Simulation summary

(0001)-oriented wurtzite-phase ZnO, surface-hydroxylated to 5.6 bridging OH groups/nm², surface Zn atom (bonded to 3 O, and to S of the adsorbate; 1.4 Å below the adsorbate-free surface's top heavy atom) beside intact adsorbed H2S, adsorption density 0.92 nm⁻² by r²SCAN on r²SCAN+rVV10 geometries (remark: the slab has an unscreened polarization field; at best metastable, as a reacted form is lower; a bond of the surface opens) => ground-state Bader charge of Zn 1.21 e, final-state Bader charge of Zn, including the core-hole charge 1.78 e